Computed values

Crystal & Space group & Functional & Remark & Result & lab value \\
\hline
ordered Si$_{2.5}$Ge$_{0.5}$Sb$_4$ & Pm & PET-OMat-S (machine-learned potential) & without LO-TO splitting & top optical phonon 326 cm-1 & - \\
Mg$_3$PdCu$_8$ & P-4m2 & EAM (force field) & - & shear modulus (Hill average) 36.83 GPa; Young's modulus (Hill average) 100.1 GPa; elastic constant C11 171.3 GPa; elastic constant C12 82.47 GPa; elastic constant C13 100.1 GPa; elastic constant C33 155.6 GPa & - \\
manganese disilicide & I4/mcm & PBEsol & - & density 5.037 g/cm³; mean distance to the nearest neighbour 2.386 Å; lattice constant a 5.637 Å; lattice constant c 4.610 Å; mean distance from the Mn site to its 10 nearest neighbours 2.403 Å & MnSi2 (phase not stated): density 5.24 g/cm³ (286 K) \\
ordered AlAs$_{0.6}$Sb$_{0.4}$ & R3m & PBEsol & - & energy of formation -0.29 eV/atom & - \\